Formula; Space group; Functional; Remark; Result
CuAg₃; Pm3̄m, no. 221; WC; -; average vF 9.723 10⁵ m/s
SrReF₆; R3̄, no. 148; DFT (r2SCAN); doubtful; electron effective mass 3.96 m0